With HSE, we obtain for trechmannite (AgAsS$_{2}$) a computed band gap of 2.16 eV. Measurements on AgAsS2 (phase not stated) find a band gap of 2.11 eV (295 K, indirect, polarization parallel to crystal axis, indirect absorption edge).
With derived from a search for surface states (r2SCAN), we obtain for Be2GeSiN4 (Pc) (remark: may differ on a face or cut of like energy) a share of the crystal's semilocal gap that the face keeps of 57 %.
With vdW-DF3-opt2, we obtain for SnSb2Te4 (R-3m) a computed band gap of 0.00 eV.
Calculations on cadmium at an interstitial site in β-MgMoO$_{4}$ with the study of a defect (r2SCAN, against HSE06's band edges) yield a defect's formation energy in mid-gap, under the growth that favours it of 1.13 eV and an interstitial's formation energy in mid-gap, from its element of 0.96 eV.
Calculations on monoclinic InNb$_{3}$O$_{9}$ (#15) with r2SCAN+rVV10 yield a density of 3.97 g/cm³, an energy above competing phases of 208 meV/atom and a cohesive energy of 6.29 eV/atom.
With r²SCAN, we obtain for a (201) slab of tetragonal GdNi$_{9}$In$_{2}$ (#127) a surface energy of 1.84 J/m².
With r²SCAN, we obtain for Th2Ge (I4/mcm) a net magnetic moment of 0.00 μB per atom.
With r²SCAN, we obtain for hexagonal SrCu$_{2}$Zn$_{3}$ (#191) a shear modulus of 30 GPa and a Young's modulus of 80 GPa.
Calculations on orthorhombic GdMnO$_{3}$ with r2SCAN+U+rVV10 yield a computed least direct gap of 0.39 eV.
With r²SCAN, we obtain for SrLaPt (Pnma) a density of 7.70 g/cm³, an energy above competing phases of 54 meV/atom, a cohesive energy of 4.60 eV/atom and a states at Fermi level of 0.84 per eV per atom.
With r²SCAN, we obtain for tetragonal TiAl$_{2}$Si (#139) an elongation of the equilibrium shape of 1.07, a flatness of the equilibrium shape of 1, a mean surface energy of the equilibrium shape of 1.348 J/m², a formation energy of a 5 nm particle of -0.245 eV per atom and a sphericity of the equilibrium shape of 0.92.
Calculations on tetragonal Li$_{4}$OI$_{2}$ (#139) with r2SCAN+rVV10 yield a formation energy of -1.62 eV per atom.
Calculations on hexagonal LuFe$_{2}$ (#194) with r²SCAN yield a shear modulus of 32 GPa and a Young's modulus of 87 GPa.
With r²SCAN, we obtain for monoclinic Ta$_{18}$HgGe$_{11}$ (#5) a formation energy of -0.27 eV per atom.
Calculations on the (010) surface of wolframite-type InVO4 (P2/c) with the study of adsorption in HSE06+D4 (starting from r2SCAN's structures) yield an adsorption energy of H by HSE06+D4 of -1.08 eV.
With r²SCAN, we obtain for orthorhombic TaMo$_{2}$B$_{2}$ (#65) a computed band gap of 0.00 eV.
With r²SCAN, we obtain for orthorhombic Fe$_{5}$B$_{6}$ (#65) a shear modulus of 163 GPa and a Young's modulus of 399 GPa.
With r²SCAN, we obtain for a (0001) slab of trigonal YHf$_{2}$N$_{3}$ (#164) a surface energy of 2.24 J/m².
Calculations on Sr3CoON2 (P4/mmm, tetragonal) with r²SCAN yield a net magnetic moment of 0.00 μB per atom.
Calculations on orthorhombic Mo$_{3}$Mn$_{3}$B$_{8}$ (#25) with r²SCAN yield a density of 7.00 g/cm³, an energy above competing phases of 98 meV/atom, a cohesive energy of 5.81 eV/atom and a states at Fermi level of 0.39 per eV per atom.
Calculations on cubic RbUO$_{3}$ (#221) with HSE yield a computed band gap of 3.74 eV.
Calculations on a neutral selenium-site vacancy in orthorhombic CsMgScSe$_{3}$ (#63) (in the selenium-rich limit) with HSE yield a formation energy of 3.59 eV.
Calculations on monoclinic Li$_{2}$Sn$_{2}$Se$_{3}$ (#12) with r2SCAN+rVV10 yield a formation energy of -0.83 eV per atom.
Calculations on rhombohedral B$_{6}$P (#166) (carriers: electrons) with HSE06 with spin-orbit coupling where it matters, over all directions yield a mean electron effective mass of 0.36 electron masses.
Calculations on a (010) slab of orthorhombic CdUO$_{4}$ (#65) with r²SCAN yield an ionization potential of 7.07 eV.
With r²SCAN, we obtain for tetragonal TiIrZn$_{2}$ (#139) a net magnetic moment of 0.00 μB per atom.
With the study of adsorption in HSE06 (starting from r2SCAN's structures), we obtain for a (100) slab of zircon LuVO$_{4}$ an adsorption energy of OH by HSE06 of 2.38 eV.
With r²SCAN, we obtain for triclinic Ba$_{9}$Nb$_{10}$O$_{30}$ (#2) a formation energy of -3.12 eV per atom.
With r²SCAN, we obtain for Ir2ZnB2 (I4/mmm, tetragonal) a net magnetic moment of 0.00 μB per atom.
With r²SCAN, we obtain for hexagonal LaGa$_{2}$ (#191) (spin-paired calculation) a density of 6.44 g/cm³, a cohesive energy of 4.02 eV/atom and a states at Fermi level of 0.454 per eV per atom.
Calculations on a (10$\bar{1}$2) slab of hexagonal Mg$_{2}$Co$_{3}$Si (#194) with r²SCAN yield a work function of 3.74 eV.
Calculations on tetragonal Ag$_{16}$Al$_{7}$B$_{8}$AsO$_{32}$ (#82) with HSE yield a volume of 11.1 Å³ per atom.